Computed values

According to transition-state theory on r²SCAN+rVV10 (no better than guessing on published processes), the initial uptake of bis(tert-butylimido)bis(dimethylamido)molybdenum after the inhibitor pyridine (100 Pa; a full layer wherever it stays) on TiN(100) (bare) versus OH-terminated a-SiO$_2$ at 4.1 per nm² (precursor supplied at 10 Pa) (remark: this method missed its lab check on sticking probabilities; first steps on ideal surfaces, not a film's selectivity; one patch of a glass that a learned potential made; the slab has a lower form; this approach missed its lab check on selectivity; uptake on SiO2 may be too high; uptake on TiN(100) may be too low) has a log₁₀(r(TiN(100))/r(SiO$_2$)), T = 150 °C of -51.0, a log₁₀(r(TiN(100))/r(SiO$_2$)), T = 250 °C of -43.4 and a log₁₀(r(TiN(100))/r(SiO$_2$)), T = 350 °C of -38.2.